Calculated properties

* Ca3SnTe4 in No. 65: r²SCAN+rVV10 DOS effective mass md* of the conduction band 0.67 mₑ, conduction band effective density of states Nc at 300 K 1.4e+19 cm⁻³, splitting between the lowest and second-lowest conduction bands 0.01 eV, mh* 1.2 mₑ, mh* (DOS) 3.6 mₑ, hole effective density of states (Nv) at 300 K 1.7e+20 cm⁻³
* Cu2ZrSe3 in No. 12: r2SCAN meta-GGA DOS effective mass md* of the conduction band 1.1 mₑ, conduction band effective density of states Nc at 300 K 2.9e+19 cm⁻³, splitting between the lowest and second-lowest conduction bands 0.52 eV, mh* 0.68 mₑ, mh* (DOS) 0.90 mₑ, hole effective density of states (Nv) at 300 K 2.1e+19 cm⁻³
* Cu2WSe4 in No. 111: r²SCAN+rVV10 DOS effective mass md* of the conduction band 1.5 mₑ, conduction band effective density of states Nc at 300 K 4.7e+19 cm⁻³, splitting between the lowest and second-lowest conduction bands 0.60 eV, mh* 1.0 mₑ, mh* (DOS) 2.5 mₑ, hole effective density of states (Nv) at 300 K 1e+20 cm⁻³
* Mn2(PO4)(P2O7) in P-1: r²SCAN+U DOS effective mass md* of the conduction band 1.8 mₑ, conduction band effective density of states Nc at 300 K 6e+19 cm⁻³, energy offset of the next same-spin conduction band 0.20 eV, separation between the spin-up and spin-down conduction band minima 1.53 eV, mh* 6.9 mₑ, mh* (DOS) 6.6 mₑ
* Pu2SnCl8 in No. 12: r²SCAN+rVV10 DOS effective mass md* of the conduction band 29 mₑ, conduction band effective density of states Nc at 300 K 4e+21 cm⁻³, energy offset of the next same-spin conduction band 0.00 eV, mh* (DOS) 25 mₑ, hole effective density of states (Nv) at 300 K 3.2e+21 cm⁻³, E(VB) − E(VB−1) in the spin channel of the valence-band maximum 0.00 eV
* Ga2S3 in No. 44: r2SCAN meta-GGA DOS effective mass md* of the conduction band 0.28 mₑ, conduction band effective density of states Nc at 300 K 3.6e+18 cm⁻³, splitting between the lowest and second-lowest conduction bands 0.90 eV, mh* 1.1 mₑ, mh* (DOS) 1.8 mₑ, hole effective density of states (Nv) at 300 K 6.2e+19 cm⁻³
* Rb3Bi2ScSe6 in C2/m: r²SCAN+rVV10 DOS effective mass md* of the conduction band 0.86 mₑ, conduction band effective density of states Nc at 300 K 2e+19 cm⁻³, splitting between the lowest and second-lowest conduction bands 0.61 eV, mh* 0.73 mₑ, mh* (DOS) 4.0 mₑ, hole effective density of states (Nv) at 300 K 2e+20 cm⁻³
* RbK3Au2Sb2 in No. 6: r²SCAN+rVV10 DOS effective mass md* of the conduction band 0.43 mₑ, conduction band effective density of states Nc at 300 K 7.1e+18 cm⁻³, splitting between the lowest and second-lowest conduction bands 0.58 eV, mh* 1.9 mₑ, mh* (DOS) 2.1 mₑ, hole effective density of states (Nv) at 300 K 7.6e+19 cm⁻³
* PbGdCuS3 in No. 63: r2SCAN meta-GGA DOS effective mass md* of the conduction band 4.4 mₑ, conduction band effective density of states Nc at 300 K 2.3e+20 cm⁻³, energy offset of the next same-spin conduction band 0.00 eV, mh* 2.1 mₑ, mh* (DOS) 3.1 mₑ, hole effective density of states (Nv) at 300 K 1.3e+20 cm⁻³
* FeAsO4 in No. 152: r²SCAN+U DOS effective mass md* of the conduction band 22 mₑ, conduction band effective density of states Nc at 300 K 2.6e+21 cm⁻³, energy offset of the next same-spin conduction band 0.00 eV, mh* 6.4 mₑ, mh* (DOS) 7.5 mₑ, hole effective density of states (Nv) at 300 K 5.2e+20 cm⁻³
* YVF5 in C2/c: r²SCAN+U DOS effective mass md* of the conduction band 0.64 mₑ, conduction band effective density of states Nc at 300 K 1.3e+19 cm⁻³, energy offset of the next same-spin conduction band 0.77 eV, mh* (DOS) 38 mₑ, hole effective density of states (Nv) at 300 K 5.8e+21 cm⁻³, E(VB) − E(VB−1) in the spin channel of the valence-band maximum 0.01 eV
* Rb4Au6S5 in P-62c: r²SCAN+rVV10 DOS effective mass md* of the conduction band 0.35 mₑ, conduction band effective density of states Nc at 300 K 5.2e+18 cm⁻³, splitting between the lowest and second-lowest conduction bands 1.32 eV, mh* 3.9 mₑ, mh* (DOS) 6.3 mₑ, hole effective density of states (Nv) at 300 K 4e+20 cm⁻³
* Rb2K3TlBr6 in No. 12: r²SCAN+rVV10 DOS effective mass md* of the conduction band 1.1 mₑ, conduction band effective density of states Nc at 300 K 3e+19 cm⁻³, splitting between the lowest and second-lowest conduction bands 0.34 eV, mh* 3.4 mₑ, mh* (DOS) 3.7 mₑ, hole effective density of states (Nv) at 300 K 1.8e+20 cm⁻³
* HfH2Po in No. 160: r2SCAN meta-GGA DOS effective mass md* of the conduction band 1.2 mₑ, conduction band effective density of states Nc at 300 K 3.2e+19 cm⁻³, splitting between the lowest and second-lowest conduction bands 0.94 eV, mh* 0.26 mₑ, mh* (DOS) 1.4 mₑ, hole effective density of states (Nv) at 300 K 4.2e+19 cm⁻³
* BaCmF5 in No. 15: r2SCAN meta-GGA DOS effective mass md* of the conduction band 43 mₑ, conduction band effective density of states Nc at 300 K 7e+21 cm⁻³, energy offset of the next same-spin conduction band 0.00 eV, mh* (DOS) 30 mₑ, hole effective density of states (Nv) at 300 K 4.1e+21 cm⁻³, E(VB) − E(VB−1) in the spin channel of the valence-band maximum 0.00 eV
* Ba2ZnV2O8 in P21/c: r2SCAN meta-GGA DOS effective mass md* of the conduction band 6.2 mₑ, conduction band effective density of states Nc at 300 K 3.9e+20 cm⁻³, splitting between the lowest and second-lowest conduction bands 0.00 eV, mh* 27 mₑ, mh* (DOS) 21 mₑ, hole effective density of states (Nv) at 300 K 2.4e+21 cm⁻³
* C14H9Cl3N2OS in No. 2: r²SCAN+rVV10 DOS effective mass md* of the conduction band 9.3 mₑ, conduction band effective density of states Nc at 300 K 7.1e+20 cm⁻³, splitting between the lowest and second-lowest conduction bands 0.02 eV, mh* 30 mₑ, mh* (DOS) 14 mₑ, hole effective density of states (Nv) at 300 K 1.3e+21 cm⁻³
* Fr2U3S8 in C2/m: r²SCAN+rVV10 DOS effective mass md* of the conduction band 5.7 mₑ, conduction band effective density of states Nc at 300 K 3.4e+20 cm⁻³, energy offset of the next same-spin conduction band 0.08 eV, mh* 4.0 mₑ, mh* (DOS) 6.5 mₑ, hole effective density of states (Nv) at 300 K 4.1e+20 cm⁻³
* SrCuScS3 in No. 63: r2SCAN meta-GGA DOS effective mass md* of the conduction band 0.87 mₑ, conduction band effective density of states Nc at 300 K 2e+19 cm⁻³, splitting between the lowest and second-lowest conduction bands 0.23 eV, mh* 0.83 mₑ, mh* (DOS) 0.98 mₑ, hole effective density of states (Nv) at 300 K 2.4e+19 cm⁻³
* C12H12CoN10O2 in No. 14: r²SCAN+rVV10 DOS effective mass md* of the conduction band 18 mₑ, conduction band effective density of states Nc at 300 K 1.9e+21 cm⁻³, energy offset of the next same-spin conduction band 0.34 eV, mh* (DOS) 14 mₑ, hole effective density of states (Nv) at 300 K 1.3e+21 cm⁻³, E(VB) − E(VB−1) in the spin channel of the valence-band maximum 0.08 eV
* LiTiF5 in Immm: r2SCAN meta-GGA DOS effective mass md* of the conduction band 7.8 mₑ, conduction band effective density of states Nc at 300 K 5.4e+20 cm⁻³, splitting between the lowest and second-lowest conduction bands 0.00 eV, mh* 4.3 mₑ, mh* (DOS) 4.5 mₑ, hole effective density of states (Nv) at 300 K 2.4e+20 cm⁻³
* RbIn2AcBr6 in No. 146: r²SCAN+rVV10 DOS effective mass md* of the conduction band 3.5 mₑ, conduction band effective density of states Nc at 300 K 1.7e+20 cm⁻³, splitting between the lowest and second-lowest conduction bands 0.15 eV, mh* 3.4 mₑ, mh* (DOS) 5.2 mₑ, hole effective density of states (Nv) at 300 K 3e+20 cm⁻³
* CaMnO(BO3) in Pnma: r²SCAN+U DOS effective mass md* of the conduction band 2.7 mₑ, conduction band effective density of states Nc at 300 K 1.1e+20 cm⁻³, energy offset of the next same-spin conduction band 0.00 eV, separation between the spin-up and spin-down conduction band minima 1.05 eV, mh* 2.3 mₑ, mh* (DOS) 1.6 mₑ
* K6AuCl5 in No. 12: r²SCAN+rVV10 DOS effective mass md* of the conduction band 2.3 mₑ, conduction band effective density of states Nc at 300 K 8.6e+19 cm⁻³, splitting between the lowest and second-lowest conduction bands 0.23 eV, mh* 13 mₑ, mh* (DOS) 16 mₑ, hole effective density of states (Nv) at 300 K 1.6e+21 cm⁻³